DFT results

r2SCAN+rVV10 predicts that orthorhombic PdS2 in Pbca has a net magnetic moment μ of 0.00 μ_B/atom.

HSEsol gives ZnGaAlSiAs<sub>4</sub> in I-4, No. 82 a net magnetic moment μ of 0.00 μ_B/atom.

r2SCAN meta-GGA gives LaRhSi in P213 a net magnetic moment μ of 0.00 μ_B/atom.

r2SCAN meta-GGA predicts that NaBaNb<sub>2</sub>O<sub>5</sub>N in Cm, No. 8 has a net magnetic moment μ of 0.00 μ_B/atom.

r2SCAN meta-GGA predicts that Na7CN2 in C2/m has a net magnetic moment μ of 0.00 μ_B/atom.

r2SCAN meta-GGA predicts that Ga<sub>4</sub>Hf<sub>3</sub>Sn<sub>2</sub>O<sub>16</sub> in C2/m, No. 12 has a net magnetic moment μ of 0.00 μ_B/atom.

r2SCAN meta-GGA gives Li<sub>2</sub>BaGeS<sub>4</sub> in I-42m, No. 121 a net magnetic moment μ of 0.00 μ_B/atom.

r2SCAN meta-GGA gives Ru<sub>2</sub>AlSi in Fm-3m, No. 225 a net magnetic moment μ of 0.00 μ_B/atom.